Simulation summary

Q: What does DFT-r2SCAN give for Mo27Si36C (space group Imm2) (no spin)?
A: The enthalpy of formation is -0.35 eV per atom.

Task: estimate the DFT-r2SCAN result for Mn2ZnGa (space group P4/mmm).
Answer: enthalpy of formation -0.19 eV per atom

Q: What does the study of a defect in HSE06 (with r2SCAN+rVV10's lattice and size correction) give for a substitutional phosphorus impurity at the tellurium site in XeTe2O2F10 (space group P2_1/c)?
A: The donor level below the CBM (HSE06) is 4.19 eV, the HSE06 acceptor ionisation energy of the defect, measured from the top of the valence band is 2.10 eV and the distance of the deepest charge transition level from the closer band edge, calculated with HSE06 is 2.10 eV.

Q: What does DFT-r2SCAN give for MgZr2Cu (001) (space group P4mm)?
A: The H adsorption energy (r2SCAN) is -0.487 eV.

Task: estimate the r2SCAN+U result for NaMnO2 (space group Pmmn).
Answer: formation energy of a surface O vacancy 4.22 eV

Q: What does HSE06 with spin-orbit coupling where it matters, at 300 K give for SrYSi4N7 (space group P6_3mc)?
A: The electron density-of-states effective mass (HSE06) is 0.48 m0.

Q: What does r2SCAN+rVV10 give for SrBe(AsO4)F (space group Cc)?
A: The enthalpy of formation is -2.66 eV per atom.

Q: What does r2SCAN+rVV10 give for MAX-phase V2GaN (10-12)?
A: The surface energy per unit area is 2.10 J/m².

Task: estimate the G₀W₀@r2SCAN, before the exciton result for defect chalcopyrite zinc gallium telluride (space group I-4).
Answer: one-shot GW bandgap before subtracting the exciton binding energy 2.08 eV

Q: What does DFT-r2SCAN give for Sr2CaReO6 (space group P2_1/c)?
A: The mean atomic volume is 13.8 Å3/atom.

Task: estimate the DFT-r2SCAN result for CsSmW2O8 (110) (space group C2/c).
Answer: surface energy per unit area 0.65 J/m²

Task: estimate the DFT-r2SCAN result for Sc5Ag3 (space group P4/mmm) (remark: the magnetic order is undecided).
Answer: maximum local magnetic moment 0.44 μB, magnetization 0.00 T, spin polarization ratio at the Fermi energy (absolute value) 0.00 % and FM stabilisation energy against the most favourable competing order -3 meV per magnetic atom

Q: What does DFT-HSE06 give for kesterite-type CZTSe?
A: The calculated direct band gap is 0.80 eV and the calculated E_g (with SOC) is 0.72 eV.
As measured, it has a band gap of 1.0 eV (direct) and a band gap of 1.0 eV (tetragonal).

Q: What does r2SCANh give for Ag8Cd16Ga7AsS32 (space group Cm)?
A: The enthalpy of formation is -0.71 eV per atom.

Task: estimate the DFT-r2SCAN result for Sc7Pt2S2 (space group C2/m).
Answer: incompressibility 83 GPa

Q: What does DFT-r2SCAN give for CuZr4S8 (100) (space group F-43m)?
A: The surface energy per unit area is 0.49 J/m².